At the r2SCAN+rVV10 level, rhombohedral F2 H6 Li3 O6 Sb1 (space group No. 166) shows a formation energy of -1.74 eV/atom.
At the r2SCAN level, BaNb4O6 (space group P4/mmm) shows a formation energy of -2.67 eV/atom.